Computed values

Calculations on Ac$_{4}$Ni$_{3}$Pt$_{2}$Hf$_{5}$Ge$_{4}$As$_{2}$F$_{10}$ (R3m, rhombohedral) with HSE yield an average volume per atom of 17.1 Å³ per atom.